Computed values

At the DFT-PBEsol level, MoPt2-type VNi$_{2}$ (uniaxial strain ε = -2% along [010]) shows a first-shell Ni bond distance (max.) of 2.527 Å and a strain averaged over the two transverse directions of 0.901 %.